DFT results

crystal; case; functional; remark; result
Cu2O(100) with 5.6 bridging OH per nm² (a model of copper's native oxide), carrying the product of O-H* + MoO2(acac)2 → O-MoO2(acac)* + Hacac; reaction MoO2(acac)* + H2 → MoHO2* + Hacac, 1.43 nm² cell, gas at 10 Pa; transition-state theory on optB88-vdW//r²SCAN+rVV10; "not checked against measurements; the precursor's own reaction is doubtful"; "log10(net TOF / s⁻¹) at 150 °C, without competing reactions -11.3; log10(net TOF / s⁻¹) at 250 °C, without competing reactions -8.4; log10(net TOF / s⁻¹) at 350 °C, without competing reactions -6.6; log10(net TOF / s⁻¹) at 450 °C, without competing reactions -5.3"
amorphous Al2O3 with 7.2 OH per 100 Å² of surface; "reaction GaCl3 → GaCl2* + Cl* at a full inhibitor layer of aniline (bound by aniline + OH* → C6H6N* + H2O; 4.5 per nm²), at a gas pressure of 10 Pa, in a 1.11 nm² simulation cell"; transition-state theory on ωB97M-V//r²SCAN+rVV10; "not checked against measurements; in the adsorbed product the ligand only bridges to the surface; one patch of a glass that a learned potential made; the product can fall back, so it assumes a further step that takes 1 s; the slab has a lower form; with estimated vibrations"; "log10(net TOF / s⁻¹) at 150 °C, without competing reactions -11.4; log10(net TOF / s⁻¹) at 250 °C, without competing reactions -11.8; log10(net TOF / s⁻¹) at 350 °C, without competing reactions -12.1"
amorphous SiO2 with 4.1 OH per 100 Å² of surface; "reaction [C4H10O2Si]H* + Ru(EtCp)2 → [C4H10O2Si]Ru(EtCp)* + EtCpH (Ru(EtCp)2 = bis(ethylcyclopentadienyl)ruthenium) at a full inhibitor layer of butyltrihydroxysilane (bound by Si(nBu)(OH)3 + H* → SiC4H11O2* + H2O; 2.8 per nm²), at a gas pressure of 10 Pa, in a 1.45 nm² simulation cell"; transition-state theory on rev-vdW-DF2//r²SCAN+rVV10; "not checked against measurements; one patch of a glass that a learned potential made; the slab has a lower form; with estimated vibrations"; "log10(net TOF / s⁻¹) at 150 °C, without competing reactions -18.0; log10(net TOF / s⁻¹) at 250 °C, without competing reactions -15.1; log10(net TOF / s⁻¹) at 350 °C, without competing reactions -13.1"
OH-covered wurtzite CoO(0001) (5.7 bridging OH/nm²) as a model for the native oxide on Co; "reaction C4H9S* → C4H8 + SH* at a full inhibitor layer of butanethiol (bound by BuSH + OH* → C4H9S* + H2O; 5.7 per nm²), in-plane cell area 1.40 nm²"; transition-state theory on HSE06-D3(BJ)//r²SCAN+rVV10; "r2SCAN+rVV10 missed its lab check on layers' densities and losses; a lower path may exist; a structure isn't fully relaxed"; "log10(net TOF / s⁻¹) at 150 °C, without competing reactions -15.0; log10(net TOF / s⁻¹) at 250 °C, without competing reactions -9.6; log10(net TOF / s⁻¹) at 350 °C, without competing reactions -5.8; log10(net TOF / s⁻¹) at 450 °C, without competing reactions -3.1"
Ru(0001) (clean surface); "reaction CCTBA → Co2(CO)5(C6H10)* + CO* (CCTBA = dicobalt hexacarbonyl tert-butylacetylene) at a full inhibitor layer of butanethiol (bound by BuSH → C4H9S* + ½ H2; 5.7 per nm²), at a gas pressure of 10 Pa, in a 1.57 nm² simulation cell"; transition-state theory on r²SCAN+rVV10; "not checked against measurements; a surface atom is drawn up, over an unknown barrier; from a constrained structure, not a true saddle; the final products' energy is unknown; the inhibitors move aside, over an unknown barrier; with estimated vibrations"; "log10(net TOF / s⁻¹) at 150 °C, without competing reactions -62.3; log10(net TOF / s⁻¹) at 250 °C, without competing reactions -51.5; log10(net TOF / s⁻¹) at 350 °C, without competing reactions -44.1"
W(110) (clean surface); "reaction [C4H9S]* + Hf(OiPr)4 → OiPr* + [C4H9S]Hf(OiPr)3 (Hf(OiPr)4 = tetraisopropoxohafnium) at a full inhibitor layer of butanethiol (bound by BuSH → C4H9S* + ½ H2; 6.1 per nm²), at a gas pressure of 10 Pa, in a 1.48 nm² simulation cell"; transition-state theory on rev-vdW-DF2//r²SCAN+rVV10; "not checked against measurements; a surface atom is drawn up, over an unknown barrier; an inhibitor lifts off the surface, over an unknown barrier; from a constrained structure, not a true saddle; the final products' energy is unknown; with estimated vibrations"; "log10(net TOF / s⁻¹) at 150 °C, without competing reactions -116.4; log10(net TOF / s⁻¹) at 250 °C, without competing reactions -95.3; log10(net TOF / s⁻¹) at 350 °C, without competing reactions -80.9"
bare TiN(100); "reaction [C4H4N]* + MoO2Cl2 → Cl* + [C4H4N]MoO2Cl* at a full inhibitor layer of pyrrole (bound by pyrrole → C4H4N* + ½ H2; 3.9 per nm²), less one molecule per cell,, 1.78 nm² cell, gas at 10 Pa"; transition-state theory on r²SCAN+rVV10; "not checked against measurements; from a constrained structure, not a true saddle; in the adsorbed product the ligand only bridges to the surface; no saddle was found; the product can fall back, so it assumes a further step that takes 1 s; with estimated vibrations"; "log10(net TOF / s⁻¹) at 250 °C, without competing reactions 0.5; log10(net TOF / s⁻¹) at 400 °C, without competing reactions 0.4; log10(net TOF / s⁻¹) at 550 °C, without competing reactions 0.3"
Si(100)(2×1) saturated with one NH2/H pair per dimer (all NH2 on one side of the row); "reaction Ru(tmm)(CO)3 → Ru(tmm)(CO)2* + CO (Ru(tmm)(CO)3 = tricarbonyl(trimethylenemethane)ruthenium) at a full inhibitor layer of butanethiol (bound by BuSH + NH2* → C4H9S* + NH3; 3.4 per nm²), at a gas pressure of 10 Pa, in a 1.18 nm² simulation cell"; transition-state theory on rev-vdW-DF2//r²SCAN+rVV10; "not checked against measurements; a higher saddle may lie on the way; with estimated vibrations"; "log10(net TOF / s⁻¹) at 150 °C, without competing reactions -24.6; log10(net TOF / s⁻¹) at 250 °C, without competing reactions -19.9; log10(net TOF / s⁻¹) at 350 °C, without competing reactions -16.7"
Pt(111) (clean surface); "reaction Hf(NMe2)4 → Hf(NMe2)3* + NMe2* (Hf(NMe2)4 = tetrakis(dimethylamido)hafnium) at a full inhibitor layer of butylphosphonic acid (bound by BuPO3H2 → PC4H10O3* + ½ H2; 4.8 per nm²), at a gas pressure of 10 Pa, in a 1.67 nm² simulation cell"; transition-state theory on rev-vdW-DF2//r²SCAN+rVV10; "not checked against measurements; a surface atom is drawn up, over an unknown barrier; from a constrained structure, not a true saddle; the final products' energy is unknown; the inhibitors move aside, over an unknown barrier; with estimated vibrations"; "log10(net TOF / s⁻¹) at 150 °C, without competing reactions -39.5; log10(net TOF / s⁻¹) at 250 °C, without competing reactions -33.4; log10(net TOF / s⁻¹) at 350 °C, without competing reactions -29.2"
Cu(111) (clean surface); "reaction [C4H9S]* + Ru(EtCp)(dmpd) → dmpd* + [C4H9S]Ru(EtCp) (Ru(EtCp)(dmpd) = (2,4-dimethylpentadienyl)(ethylcyclopentadienyl)ruthenium) at a full inhibitor layer of butanethiol (bound by BuSH → C4H9S* + ½ H2; 6.1 per nm²), less one molecule per cell,, at a gas pressure of 10 Pa, in a 1.48 nm² simulation cell"; transition-state theory on rev-vdW-DF2//r²SCAN+rVV10; "not checked against measurements; an inhibitor lifts off the surface, over an unknown barrier; from a constrained structure, not a true saddle; its electronic state is in doubt; the final products' energy is unknown; with estimated vibrations"; "log10(net TOF / s⁻¹) at 150 °C, without competing reactions -55.0; log10(net TOF / s⁻¹) at 250 °C, without competing reactions -44.7; log10(net TOF / s⁻¹) at 350 °C, without competing reactions -37.7"
Co(0001) (clean surface); "reaction C4H7O* → C3H7* + CO* at a full inhibitor layer of butanal (bound by butanal → C4H7O* + ½ H2; 6.1 per nm²), in-plane cell area 1.47 nm²"; transition-state theory on rev-vdW-DF2//r²SCAN+rVV10; "r2SCAN+rVV10 missed its lab check on layers' densities and losses; the product can fall back, so it assumes a further step that takes 1 s; the products may lie far above their lowest places; with estimated vibrations"; "log10(net TOF / s⁻¹) at 150 °C, without competing reactions -3.4; log10(net TOF / s⁻¹) at 250 °C, without competing reactions -2.7; log10(net TOF / s⁻¹) at 350 °C, without competing reactions -2.3; log10(net TOF / s⁻¹) at 450 °C, without competing reactions -2.0"
amorphous HfO2 with 6.7 OH per nm²; reaction Si3H8 → SiH(SiH3)2* + H*, 1.19 nm² cell, gas at 10 Pa; transition-state theory on optB88-vdW//r²SCAN+rVV10; "r2SCAN+rVV10 missed its lab check on sticking probabilities; one patch of a glass that a learned potential made; the product can fall back, so it assumes a further step that takes 1 s; with estimated vibrations"; "log10(net TOF / s⁻¹) at 150 °C, without competing reactions -17.6; log10(net TOF / s⁻¹) at 250 °C, without competing reactions -17.1; log10(net TOF / s⁻¹) at 350 °C, without competing reactions -16.7; log10(net TOF / s⁻¹) at 450 °C, without competing reactions -16.5"
Mo(110) (clean surface); "reaction MoO2Cl2 → MoO2Cl* + Cl* at a full inhibitor layer of 1,3-diisopropylimidazol-2-ylidene (bound by IiPr → C9H15N2* + ½ H2; 2.0 per nm²), less one molecule per cell,, at a gas pressure of 10 Pa, in a 1.54 nm² simulation cell"; transition-state theory on r²SCAN+rVV10; "not checked against measurements; an upper limit; with estimated vibrations"; "log10(net TOF / s⁻¹) at 250 °C, without competing reactions 4.2; log10(net TOF / s⁻¹) at 400 °C, without competing reactions 4.2; log10(net TOF / s⁻¹) at 550 °C, without competing reactions 4.1"
amorphous Si3N4 with 4.3 NH2 and 4.3 NH per nm²; reaction N-H* + Mn(iPr-amd)2 → N-Mn(iPr-amd)* + HiPr-amd (Mn(iPr-amd)2 = bis(N,N'-diisopropylacetamidinato)manganese), 2.33 nm² cell, gas at 10 Pa; transition-state theory on rev-vdW-DF2//r²SCAN+rVV10; "this method missed its lab check on sticking probabilities; a higher saddle may lie on the way; its edge-sharing tetrahedra may be unusually reactive; one patch of a glass that a learned potential made; the adsorbed molecule has a nearly broken bond; the slab has a lower form"; "log10(net TOF / s⁻¹) at 150 °C, without competing reactions 1.2; log10(net TOF / s⁻¹) at 250 °C, without competing reactions 1.5; log10(net TOF / s⁻¹) at 350 °C, without competing reactions 1.5; log10(net TOF / s⁻¹) at 450 °C, without competing reactions 1.2"
pristine Si–Co–Si trilayer-terminated CoSi2(111); "reaction MoO2Cl2 → MoO2Cl* + Cl* at a full inhibitor layer of (dimethylamino)trimethylsilane (bound by SiMe3(NMe2) → SiC5H14N* + H*; 2.7 per nm²), less one molecule per cell,, at a gas pressure of 10 Pa, in a 1.10 nm² simulation cell"; transition-state theory on optB88-vdW//r²SCAN+rVV10; "not checked against measurements; from a constrained structure, not a true saddle; the product can fall back, so it assumes a further step that takes 1 s; with estimated vibrations"; "log10(net TOF / s⁻¹) at 250 °C, without competing reactions 3.6; log10(net TOF / s⁻¹) at 400 °C, without competing reactions 3.0; log10(net TOF / s⁻¹) at 550 °C, without competing reactions 1.3"
wurtzite ZnO(0001) surface hydroxylated with 5.6 OH/nm² at bridging sites; "reaction O-H* + Ru(EtCp)2 → O-Ru(EtCp)* + EtCpH (Ru(EtCp)2 = bis(ethylcyclopentadienyl)ruthenium) at a full inhibitor layer of (dimethylamino)trimethylsilane (bound by SiMe3(NMe2) + H* → SiC3H9* + C2H7N; 2.8 per nm²), at a gas pressure of 10 Pa, in a 1.44 nm² simulation cell"; transition-state theory on optB88-vdW//r²SCAN+rVV10; "not checked against measurements; from a constrained structure, not a true saddle; the final products' energy is unknown; the polar slab has an unscreened field; with estimated vibrations"; "log10(net TOF / s⁻¹) at 150 °C, without competing reactions -50.4; log10(net TOF / s⁻¹) at 250 °C, without competing reactions -41.1; log10(net TOF / s⁻¹) at 350 °C, without competing reactions -34.7"
clean NiAl (110) facet; "reaction MoO2Cl2 → MoO2Cl* + Cl* at a full inhibitor layer of butanethiol (bound by BuSH → C4H9S* + ½ H2; 6.5 per nm²), at a gas pressure of 10 Pa, in a 0.92 nm² simulation cell"; transition-state theory on r²SCAN+rVV10; "not checked against measurements; a product has no bond to the surface, and might desorb; an inhibitor lifts off the surface, over an unknown barrier; from a constrained structure, not a true saddle; includes a rearrangement of the surface; the inhibitors move aside, over an unknown barrier; the product can fall back, so it assumes a further step that takes 1 s; the top may be a constrained point on the way into the layer; with estimated vibrations"; "log10(net TOF / s⁻¹) at 250 °C, without competing reactions -8.4; log10(net TOF / s⁻¹) at 400 °C, without competing reactions -9.5; log10(net TOF / s⁻¹) at 550 °C, without competing reactions -10.3"